formula & symmetry & case & theory & result \\
\hline
La$_3$B$_2$ & P2$_1$/m & - & r²SCAN & enthalpy of formation -0.26 eV/atom \\
MnInMoO$_4$ & Imma & - & r2SCAN+U & bulk modulus 162 GPa \\
CuFeF$_6$ & R32 & - & r2SCAN+U & maximum on-site magnetic moment 4.04 μB; saturation magnetisation μ_0M_s 0.00 T; energy gain of the FM state over the most stable alternative spin configuration -176 meV per magnetic atom \\
SrZnGa$_2$S$_5$ & Cm & - & r²SCAN & net magnetic moment μ 0.00 μ_B/atom \\
ordered ZrI$_{1.5}$Br$_{0.5}$ & Pmn2$_1$ & - & HSE06 & computed E$_{gap}$ 0.79 eV \\
FeRuPd$_2$Al$_4$ & P4/mmm & - & r²SCAN & bulk modulus 172 GPa \\
Fe3Co3Ga2 & Pmmm & - & r²SCAN & G 84 GPa; elastic modulus (E) 218 GPa \\
Ta$_3$C$_2$ & R-3m & (01-15) surface & r²SCAN & specific surface energy 2.21 J/m^2 \\
Ag$_2$NbO$_3$ & P2$_1$/c & - & r2SCAN+rVV10 & computed E$_{gap}$ 0.00 eV \\
Ag$_3$Ni$_2$O$_6$ & C2/m & - & r²SCAN & V/N 11.6 Å3/atom \\
Ca$_2$La$_4$Ni$_3$N$_6$ & I4/mmm & - & r²SCAN & V/N 16.8 Å3/atom \\
BiGaZrO$_5$ & Cc & - & r2SCAN+rVV10 & V/N 13.7 Å3/atom \\